DFT results

monoclinic Rb<sub>5</sub>Hf<sub>2</sub>F<sub>13</sub> (space group C2/m, monoclinic); r2SCAN; average volume of rubidium atoms by Bader partitioning 25.8 Å³; average volume of hafnium atoms by Bader partitioning 9.8 Å³; average volume of fluorine atoms by Bader partitioning 16.1 Å³